DFT results

[RPBE on rescaled r²SCAN geometries] one nitrogen atom introduced into the amorphous Ru₅₀Ta₅₀ structure, averaged over structural models, ZPE neglected (remark: not checked against measurements; a most stable site has a host atom moved to another place, and a lower one may have been missed; for H in metallic glasses such barriers are mostly above the measured ones; a learned potential made the glass): diffusivity activation energy (Ea) = 1.65 eV
[RPBE on rescaled r²SCAN geometries] one fluorine atom introduced into the amorphous Ru₇₂B₂₈ structure, in one cell, at the highest saddle of the easiest endless path, with nearby atoms Ru 2.05, B 2.18, Ru 2.23, Ru 2.26, Ru 2.27, Ru 2.48 Å away, without zero-point energy (remark: not checked against measurements; a site's energy may be too low, if the glass itself settled; a most stable site has a host atom moved to another place, and a lower one may have been missed; for H in metallic glasses such barriers are mostly above the measured ones; a learned potential made the glass): diffusivity activation energy (Ea) = 2.22 eV
[RPBE on rescaled r²SCAN geometries] one oxygen atom introduced into the amorphous Ti₃₈B₂₅N₃₇ structure, averaged over structural models, ZPE neglected (remark: not checked against measurements; a cell of the glass isn't fully settled; the settled glass's own saddles weren't calculated, which makes the barrier unsure; a most stable site has a host atom moved to another place, and a lower one may have been missed; a site's energy may be too low, if the glass itself settled; for H in metallic glasses such barriers are mostly above the measured ones; a learned potential made the glass): diffusivity activation energy (Ea) = 3.12 eV